C49 hafnium disilicide (Cmcm) by PBEsol → density of states within about 0.2 eV of the Fermi level 0.226 states/eV per atom
Ru$_3$Ir (Pmm2), -0.75% equibiaxial strain in (010) by rev-vdW-DF2 → density of states within about 0.2 eV of the Fermi level 0.800 states/eV per atom, mean Fermi velocity 5.922 10⁵ m/s